Computed values

When the (110) surface of Sr2PtH6 (Cmce) (7.7 Å film) is calculated with PET-MAD-S 1.6 (machine-learned potential), the surface energy γ is 0.68 J m-2. When a (010)-oriented Sc₄FeGa surface (C2/c, monoclinic) (11.5 Å film) is calculated with r2SCAN meta-GGA, the surface energy γ is 0.91 J m-2. When the (101) surface of ZrRh5Al4 (P4/mmm) (8.7 Å film) is calculated with r2SCAN+SOC, the surface energy γ is 2.55 J m-2. When a (100)-oriented SrCaMgAsSb surface (Cmc2₁, orthorhombic) (9.0 Å film) is calculated with DFT (PBEsol), the surface energy γ is 0.88 J m-2. We ran HSE06 hybrid DFT on a (110)-oriented Au₅Zn₄Al surface (P4/mmm, tetragonal) (6.7 Å film) (remark: doubtful: it includes the strain energy of another functional's geometry) and found that its surface energy γ is 0.76 J m-2. We ran SevenNet-0+D3(BJ) (machine-learned potential) on a (101̄0)-oriented NiAs-type baria surface (9.7 Å film) and found that its surface energy γ is 0.70 J m-2. We ran EAM (force field) on a (100)-oriented TiTa surface (Cmmm, orthorhombic) (9.3 Å film) and found that its surface energy γ is 1.65 J m-2. When a (010)-oriented RbAgH₂Br₄ surface (I222, orthorhombic) (4.0 Å film) is calculated with HSE06 hybrid DFT, the surface energy γ is 0.05 J m-2. When a (110)-oriented HfTiMoCu surface (P4mm, tetragonal) (6.9 Å film) is calculated with MACE-MPA-0 (machine-learned potential), the surface energy γ is 1.94 J m-2. We ran r2SCAN+D3(BJ)-ATM on a (101̄0)-oriented Mg₃RuRh₂Sn₃ surface (P6̄2m, hexagonal) (6.5 Å film) and found that its surface energy γ is 1.48 J m-2. We ran r2SCAN+SOC on a (110)-oriented La₂IrPd surface (P4/mmm, tetragonal) (5.0 Å film) (remark: doubtful: it includes the strain energy of another functional's geometry) and found that its surface energy γ is 0.70 J m-2. We ran r2SCAN+D3(BJ)-ATM on a (112̄0)-oriented CdTiTeO₆ surface (P312, trigonal) (5.2 Å film) and found that its surface energy γ is 1.29 J m-2. When the (100) surface plane of CsIO₃ (caesium iodate) (Pmn2₁, orthorhombic) (13.1 Å film) is calculated with MACE-MPA-0 (machine-learned potential), the surface energy γ is 0.21 J m-2. We ran HSE06 hybrid DFT on a (101̄0)-oriented layered LiMoO₂ surface (R3̄m, rhombohedral) (8.0 Å film) (remark: doubtful: it includes the strain energy of another functional's geometry) and found that its surface energy γ is 1.46 J m-2. We ran HSE06 hybrid DFT on the (110) surface of Sc3VRu4 (P4/mmm) (8.8 Å film) (remark: doubtful: it includes the strain energy of another functional's geometry) and found that its surface energy γ is 2.27 J m-2. When a (110)-oriented SrSb₂ surface (P2₁/m, monoclinic) (6.4 Å film) is calculated with r2SCAN+SOC (remark: doubtful: it includes the strain energy of another functional's geometry), the surface energy γ is 0.47 J m-2.